First-principles data

[r2SCAN] amorphous In-Ga-Zn oxide (In:Ga:Zn = 1:2:1), O atom (bonded to 1 In, 1 Ga and 1 Zn; 2.85 Å from the defect) at interstitial H (charge -1; as H on metal; nearest metals Ga at 1.7 Å, Zn at 1.7 Å, Ga at 2.5 Å, Zn at 2.7 Å and Ga at 3.0 Å) (remark: such values missed their lab check; a learned potential made the glass; usually not the lowest form at this charge; includes a lasting rearrangement of the glass): C_Q (e²qQ/h) of ¹⁷O = 5.93 MHz, η_Q = 0.02
[LAK on r²SCAN geometries] amorphous InGaZnO4 of low density (5.24 g/cm³), O atom (bonded to 3 In and 1 Zn; 3.48 Å from the defect) at interstitial H (charge -1; as a hydroxyl; nearest metals Zn at 2.4 Å, Ga at 2.6 Å, In at 2.6 Å, In at 2.7 Å and Ga at 2.9 Å) (remark: such values missed their lab check; a learned potential made the glass; metals trap two of the electrons, and in HSE06 such forms are almost never as stable as charge +1): C_Q (e²qQ/h) of ¹⁷O = 3.47 MHz
[r2SCAN] a-InGaZnO (In:Ga:Zn = 3:1:1), O atom (bonded to 2 In and 2 Zn; 3.29 Å from the defect) at interstitial H (charge +1; as a hydroxyl; nearest metals Zn at 2.4 Å, Zn at 2.4 Å, In at 2.6 Å, Zn at 2.8 Å and Zn at 2.9 Å) (remark: such values missed their lab check; a learned potential made the glass): C_Q (e²qQ/h) of ¹⁷O = -1.71 MHz, η_Q = 0.61
[HSE06 on r²SCAN geometries] a-InGaZnO (In:Ga:Zn = 5:1:3), O atom (bonded to 4 In at 2.13 to 2.28 Å), undefected host, quenched structure no. 4 (remark: such values missed their lab check; a learned potential made the glass): C_Q (e²qQ/h) of ¹⁷O = -1.10 MHz
[LAK on r²SCAN geometries] a-InGaO (In:Ga = 1:2), O atom (bonded to 1 In and 2 Ga; 3.68 Å from the defect) at interstitial H (charge -1; as a hydroxyl; nearest metals In at 2.6 Å, In at 2.8 Å, Ga at 2.9 Å, Ga at 3.0 Å and Ga at 3.4 Å) (remark: such values missed their lab check; a learned potential made the glass; metals trap two of the electrons, and in HSE06 such forms are almost never as stable as charge +1): C_Q (e²qQ/h) of ¹⁷O = 4.28 MHz
[r²SCAN with semicore states] a-InGaZnO (In:Ga:Zn = 5:1:6), O atom (bonded to 2 In and 1 Ga at 1.83 to 2.19 Å), undefected host, quenched structure no. 2 (remark: such values missed their lab check; a learned potential made the glass): C_Q (e²qQ/h) of ¹⁷O = 4.66 MHz
[HSE06 on r²SCAN geometries] a-InGaZnO (In:Ga:Zn = 4:2:3), O atom (bonded to 1 In, 1 Ga and 1 Zn; 2.88 Å from the defect) at an O vacancy holding one H (charge +1; as H on metal; the missing O was bonded to 1 In, 1 Ga and 2 Zn; nearest metals Ga at 1.7 Å, Zn at 2.1 Å, In at 2.5 Å, Zn at 2.8 Å and Zn at 3.5 Å) (remark: such values missed their lab check; a learned potential made the glass): C_Q (e²qQ/h) of ¹⁷O = 6.09 MHz
[LAK on r²SCAN geometries] amorphous In-Ga-Zn oxide (In:Ga:Zn = 2:1:2), O atom (bonded to 2 In, 1 Ga and 1 Zn at 1.92 to 2.23 Å), defect-free, quenched sample 3 (remark: such values missed their lab check; a learned potential made the glass; the sign means little, as η is near 1): C_Q (e²qQ/h) of ¹⁷O = 1.75 MHz
[r2SCAN] a-InGaZnO (In:Ga:Zn = 3:1:2), O atom (of a hydroxyl; neighbours Ga at 1.89 Å (which has 4 O), In at 2.13 Å (5 O); H at 0.977 Å; 0.98 Å from the defect) at interstitial H (charge -1; as a hydroxyl; nearest metals Ga at 2.4 Å, In at 2.6 Å, In at 2.7 Å, Zn at 3.3 Å and In at 3.6 Å) (remark: such values missed their lab check; a learned potential made the glass; it may ionize in a larger cell; metals trap two of the electrons, and in HSE06 such forms are almost never as stable as charge +1): C_Q (e²qQ/h) of ¹⁷O = 7.74 MHz, η_Q = 0.69
[LAK on r²SCAN geometries] amorphous In-Ga-Zn oxide (In:Ga:Zn = 1:1:2), O atom (neighbours Ga at 1.91 Å (which has 3 O), Zn at 2.11 Å (4 O), In at 2.12 Å (5 O), In at 2.31 Å (6 O); 2.36 Å from the defect) at an O vacancy (charge 0; the missing O was bonded to 1 In, 1 Ga and 1 Zn; nearest metals Ga at 1.4 Å, In at 1.8 Å, Zn at 2.4 Å, Zn at 3.2 Å and Zn at 3.3 Å) (remark: such values missed their lab check; a learned potential made the glass; the sign means little, as η is near 1): C_Q (e²qQ/h) of ¹⁷O = 3.13 MHz, η_Q = 0.94
[HSE06 on r²SCAN geometries] amorphous In-Ga-Zn oxide (In:Ga:Zn = 2:1:1), O atom (bonded to 1 In, 1 Ga and 2 Zn; 2.95 Å from the defect) at an O vacancy holding one H (charge -1; as H on metal; the missing O was bonded to 1 Ga and 2 Zn; nearest metals Zn at 1.6 Å, Ga at 1.6 Å, Zn at 2.2 Å, Zn at 2.6 Å and In at 3.3 Å) (remark: such values missed their lab check; a learned potential made the glass; the structure isn't a minimum in HSE06; it may ionize in a larger cell; metals trap two of the electrons, and in HSE06 such forms are almost never as stable as charge +1): C_Q (e²qQ/h) of ¹⁷O = 2.83 MHz
[HSE06 on r²SCAN geometries] a-InGaZnO (In:Ga:Zn = 2:2:1), O atom (bonded to 1 In, 1 Ga and 1 Zn; to 1 In, 1 Ga and 2 Zn without the defect; 3.66 Å from the defect) at interstitial H (charge -1; as a hydroxyl; nearest metals Zn at 2.3 Å, Zn at 2.4 Å, Ga at 2.7 Å, Zn at 2.7 Å and Ga at 2.7 Å) (remark: such values missed their lab check; a learned potential made the glass; the structure isn't a minimum in HSE06; metals trap two of the electrons, and in HSE06 such forms are almost never as stable as charge +1): C_Q (e²qQ/h) of ¹⁷O = 6.13 MHz
[LAK on r²SCAN geometries] a-InGaZnO (In:Ga:Zn = 1:3:2), O atom (bonded to 3 Ga; 3.30 Å from the defect) at an O vacancy (charge +2; the missing O was bonded to 1 In and 2 Ga; nearest metals Ga at 2.2 Å, In at 2.6 Å, Ga at 3.0 Å, Zn at 3.4 Å and In at 3.5 Å) (remark: such values missed their lab check; a learned potential made the glass; includes a lasting rearrangement of the glass): C_Q (e²qQ/h) of ¹⁷O = 4.76 MHz
[HSE06 on r²SCAN geometries] a-InGaZnO (In:Ga:Zn = 4:1:1), O atom (bonded to 3 In and 1 Zn; 3.45 Å from the defect) at an O vacancy holding two H (charge +2; as one H on metal and a hydroxyl; the missing O was bonded to 2 In, 1 Ga and 1 Zn; nearest metals In at 1.6 Å, Ga at 2.4 Å, In at 2.5 Å, Zn at 2.8 Å and In at 3.7 Å) (remark: such values missed their lab check; a learned potential made the glass; the sign means little, as η is near 1): C_Q (e²qQ/h) of ¹⁷O = -1.53 MHz
[r2SCAN] a-InGaO (In:Ga = 3:1), O atom (bonded to 2 In and 1 Ga; 3.63 Å from the defect) at interstitial H (charge +1; as a hydroxyl; nearest metals In at 2.5 Å, In at 2.7 Å, In at 2.7 Å, Ga at 2.8 Å and Ga at 2.9 Å) (remark: such values missed their lab check; a learned potential made the glass; includes a lasting rearrangement of the glass): C_Q (e²qQ/h) of ¹⁷O = 4.71 MHz, η_Q = 0.09
[LAK on r²SCAN geometries] a-InGaO (In:Ga = 1:1), O atom (bonded to 3 In and 1 Ga; 3.12 Å from the defect) at an O vacancy (charge 0; the missing O was bonded to 1 In and 2 Ga; nearest metals Ga at 1.4 Å, Ga at 1.6 Å, In at 2.6 Å, In at 3.8 Å and In at 3.9 Å) (remark: such values missed their lab check; a learned potential made the glass): C_Q (e²qQ/h) of ¹⁷O = 4.39 MHz
[r2SCAN] amorphous In-Ga-Zn oxide (In:Ga:Zn = 1:1:4), O atom (bonded to 3 In and 1 Zn; to 3 In and 2 Zn without the defect; 3.23 Å from the defect) at an O vacancy holding two H (charge +2; as one H on metal and a hydroxyl; the missing O was bonded to 1 In and 3 Zn; nearest metals Zn at 1.9 Å, Zn at 2.0 Å, Zn at 2.4 Å, In at 2.6 Å and Ga at 3.1 Å) (remark: such values missed their lab check; a learned potential made the glass): C_Q (e²qQ/h) of ¹⁷O = -0.82 MHz, η_Q = 0.24
[r2SCAN] glassy Ga₂O₃, O atom (bonded to 3 Ga; 3.12 Å from the defect) at interstitial H (charge -1; as H on metal; nearest metals Ga at 1.5 Å, Ga at 3.0 Å, Ga at 3.1 Å, Ga at 3.1 Å and Ga at 3.2 Å) (remark: such values missed their lab check; a learned potential made the glass; usually not the lowest form at this charge): C_Q (e²qQ/h) of ¹⁷O = 5.76 MHz, η_Q = 0.51